Crystal	Space group	Case	Functional	Mean electron effective mass [m_e]
In6AlP7	R3m	-	revPBE+D3(BJ)	0.08
Mg2ZnO3	I4/mmm	+0.8% biaxial strain in the (001) plane	PBEsol	0.28
Ba2TiSnO6	P4/mmm	+2% uniaxial strain along [100]	PBEsol	0.39
WMo3O12	Pm	+0.75% uniaxial strain along [100]	vdW-DF-cx	1.02